Compound & System & Theory & Remark & Result \\
\hline
amorphous Al$_{2}$O$_{3}$ with a surface OH density of 7.2 nm⁻² & surface O atom (bonded to H and 2 Al; donating an H bond to Cl; 2.4 Å below the adsorbate-free surface's top heavy atom) beside intact adsorbed Si(nPr)Cl3, surface coverage 0.90 nm⁻² & r2SCAN on r2SCAN+rVV10 geometries & one small patch, and a learned potential made the glass; the surface is metastable, as it has a lower form; at best metastable, as a reacted form is lower; a bond of the surface opens & Bader charge of O (ground state) -1.53 e; Bader charge of O (with the core hole, counting its charge) -0.91 e \\
low-cristobalite SiO$_{2}$ (101) facet terminated by single silanols at 4.9/nm² & surface O atom (bonded to Si, and to Mo of the adsorbate; 0.4 Å below the adsorbate-free surface's top heavy atom) beside the adsorbed product of the step O-MoCl4* + HCOOH → O-MoCl3(O2CH)* + HCl (earlier: MoCl5 binds at O-H and loses Cl as HCl), surface coverage 0.61 nm⁻² & r2SCAN on r2SCAN+rVV10 geometries & the product may have lower forms & Bader charge of O (ground state) -1.20 e; Bader charge of O (with the core hole, counting its charge) -0.77 e \\
hydroxylated monoclinic HfO$_{2}$($\bar{1}$11) slab carrying 2.3 terminal OH groups, 2.3 bridging OH groups and 2.3 H$_{2}$O molecules per square nanometer of surface & surface O atom (bonded to H and 3 Hf; donating an H bond to O; 1.5 Å below the adsorbate-free surface's top heavy atom) beside reacted acetic acid (split into C2H3O2 (on Hf) and H (on O)), surface coverage 0.76 nm⁻² & r2SCAN on r2SCAN+rVV10 geometries & other products may be lower & Bader charge of O (ground state) -1.38 e; Bader charge of O (with the core hole, counting its charge) -0.86 e \\
baddeleyite (ZrO$_{2}$) & N$_{\mathrm{i}}$, charge +3, atom: O with 1 N at 1.27 Å and 3 Zr at 2.31 to 2.62 Å, 1.3 Å from the defect & r2SCAN & - & Bader charge of O (ground state) -0.73 e \\